Computed values

Q: What does r2SCAN+rVV10 give for wurtzite ZnO with Na on 16.7% of the cation sites and Al on 16.7% of the cation sites (stress-free, one quasi-random Zn32Na8Al8O48 cell, uniform polarization reversal through the layered hexagonal structure) (remark: not checked against measurements)?
A: The activation barrier for ferroelectric switching is 66.5 meV per formula unit, the total energy change on polarization reversal with the dopant configuration frozen is -4.0 meV per formula unit and the P_sp (half the switching charge along c) is 82.6 μC/cm².

Q: What does r2SCAN+rVV10//rev-vdW-DF2 give for *Rh(CH₂CHCH₂)(CO)₂ → *Rh(CH₂CHCH)(CO)₂ + *H over Rh(111) (remark: the same calculation in rev-vdW-DF2 missed its lab check; the slab's lower magnetic state isn't used)?
A: The E_TS − E_IS, with the adsorbed reactant as initial state is 0.57 eV and the transition-state energy relative to the gas-phase reactant is -3.21 eV.

Q: What does HSE06 hybrid DFT give for the Nᵢ defect in monoclinic gallium oxide (net spin 1 μB at charge +2 and 2 μB at charge +1, in a metastable form at charge +2)?
A: The (+2/+1) defect level above the top of the valence band is 1.47 eV and the (+2/+1) defect level below the bottom of the conduction band is 2.74 eV.

Q: What does rev-vdW-DF2 give for the elementary step MoO₂Br₂* + SiH₃* → MoO₂Br* + SiH₃Br* on Si-terminated Mo₃Si(110) (remark: this method missed its lab check; close to its periodic image, so may depend on the cell's size; a lower path, on which other bonds change too, may exist)?
A: The E_TS − E_IS, with the reactants adsorbed separately as the initial state is 0.88 eV.

Q: What does LAK give for AlB2-type TaB2 (P6/mmm) (remark: not checked against measurements)?
A: The ρλ along the a axis at constant λ is 5.83 ×10⁻¹⁶ Ω m², the c-axis ρ₀λ figure of merit in the constant-mean-free-path approximation is 5.44 ×10⁻¹⁶ Ω m² and the product of bulk resistivity and electron mean free path, averaged over current directions, with constant mean free path is 5.69 ×10⁻¹⁶ Ω m².

Task: estimate the ωB97M-V/SMD//B3LYP-D4 with no outer waters result for [Ga(NH₂OH)(OH)(H₂O)₄]²⁺(aq) (octahedral, singlet, ligand bound by 1 O on N, protonated at amine N; ligand, in any protonation state: hydroxylamine).
Answer: Ga IAO atomic charge 1.34 e, intrinsic atomic orbital (IAO) charge of the NH₂OH ligand 0.28 e, mean IAO charge of the aqua ligands 0.23 e, IAO charge on the hydroxide ligand -0.53 e and intrinsic atomic orbital (IAO) charge of the most positive hydrogen 0.451 e

Task: estimate the rev-vdW-DF2 result for the reaction of adsorbed N(CH₃)₂ with adsorbed NH₃ to form adsorbed HN(CH₃)₂ and NH₂ on Mo(321) (remark: this method missed its lab check).
Answer: E_TS − E_IS, with the reactants adsorbed separately as the initial state 0.88 eV

Task: estimate the PBE0-D3(BJ) on r2SCAN+rVV10 geometries result for the reaction Ta-O + H2 → Ta-H + H-O of one molecule with one Ta-O bond in a-Ta₂O₅ (at one 1.95 Å bond picked as typical, with the attacked Ta bonded to 6 O, and the leaving O to 2 Ta at an angle of 145° to the bond) (remark: a learned potential made the glass; reducing the cations instead may be far more favourable; the attacked bond doesn't fully break; a higher saddle may lie on the way; the search may have missed a lower form).
Answer: calculated supercell bandgap at the Γ point in the transition state 4.78 eV

Task: estimate the r2SCAN+rVV10 result for (Ba, Ta) co-doped TiO₂ in the α-PbO₂ structure (1 Ba and 2 Ta on Ti sites per 8 f.u.) (lowest arrangement found, stress-free, space group P1) (remark: not checked against measurements; the α-PbO2-type cell is partly reconstructed; the α-PbO2-type cell's phonons weren't tested).
Answer: mean Ti–X distance (X = bonded atom) 1.891 angstrom, effective coordination number (ECoN) of Ti 4.6, mean Ta–X distance (X = bonded atom) 1.986 angstrom, effective coordination number (ECoN) of Ta 5.7, mean Ba–X distance (X = bonded atom) 2.650 angstrom and effective coordination number (ECoN) of Ba 7.8

Task: estimate the B3LYP-D4/C-PCM with no outer waters result for aqueous [Pb(NO3)(OH)(H2O)2] (roughly square pyramidal, singlet, ligand bound by 2 O; ligand, in any protonation state: nitrate).
Answer: distance from the lead center to the ligand's closest coordinating oxygen 2.670 angstrom, longest bond length from Pb to the ligand's O 2.882 Å, r(Pb-OH) 2.222 angstrom, length of the shortest Pb–OH₂ bond 2.573 angstrom and greatest lead–oxygen bond length to an aqua ligand 2.661 angstrom

Q: What does HSE06 hybrid DFT give for the Zn_Sb defect in rhombohedral antimony telluride (R-3m, No. 166)?
A: The shortest Zn–Te separation, defect charge -1 is 2.66 angstrom and the zinc displacement from the lattice site in the -1 charge state is 0.67 angstrom.

Task: estimate the r2SCAN + a Boltzmann size-effect model result for RuSb (Pnma) ((101) top surface, current in that plane and perpendicular to [010], single crystal with fully diffuse surfaces) (remark: not checked against measurements; its bulk resistivity comes from a calculation that missed its lab check).
Answer: 295 K resistivity of a 5 nm-thick film 91.5 μΩ cm, 295 K resistivity of a 10 nm-thick film 86.8 μΩ cm and 295 K resistivity of a 20 nm-thick film 84.6 μΩ cm